Calculated properties

GGA-PBEsol run on Mo2CrRuN4 (space group P3m1) finished: density of electronic states g(E) within roughly 0.2 eV on either side of the Fermi level = 0.605 states/eV per atom
GGA-PBEsol run on CrRh3(111) surface (space group Pm-3m), 6.5 Å thick layer finished: density of electronic states g(E) within roughly 0.2 eV on either side of the Fermi level = 1.337 states/eV per atom, DOS spin polarization near EF = 13.19 %, maximum site-projected spin moment = 2.446 μ_B
HSEsol run on Ca6IrAg5(100) surface (space group Cmmm), 7.6 Å thick layer (remark: doubtful) finished: density of electronic states g(E) within roughly 0.2 eV on either side of the Fermi level = 0.354 states/eV per atom
mBEEF run on Ti6GaN, (11-20) thin film, approximately 12 Å thick, indexed in the unit cell of the ordered structure finished: density of electronic states g(E) within roughly 0.2 eV on either side of the Fermi level = 1.094 states/eV per atom
MS-B86bl run on Zr6Al2P(10-10) surface (space group P-62m), 6.5 Å thick layer finished: density of electronic states g(E) within roughly 0.2 eV on either side of the Fermi level = 1.373 states/eV per atom
r2SCAN+SOC run on MgYPd4Sn2 (space group R-3m) finished: density of electronic states g(E) within roughly 0.2 eV on either side of the Fermi level = 0.390 states/eV per atom
r²SCAN run on HfRh2Al5(100) surface (space group I4/mmm), 6.1 Å thick layer finished: density of electronic states g(E) within roughly 0.2 eV on either side of the Fermi level = 0.631 states/eV per atom
GGA-PBEsol run on Fe2Pd7(010) surface (space group Fmmm), 11.3 Å thick layer finished: density of electronic states g(E) within roughly 0.2 eV on either side of the Fermi level = 0.907 states/eV per atom, DOS spin polarization near EF = -44.28 %, maximum site-projected spin moment = 3.260 μ_B